the gas-phase oxidative addition TaHCp2 + H2O → TaH2Cp2(OH) was studied in ωB97X-D3(BJ), where its Hirshfeld charge on the Ta in the first reactant equals 0.24 e, its O-H distance (reacting bond in the second reactant) equals 0.96 Å, its O-H Mayer bond order (reacting bond in the second reactant) equals 1.00 and its Hirshfeld charge on the O in the second reactant equals -0.33 e.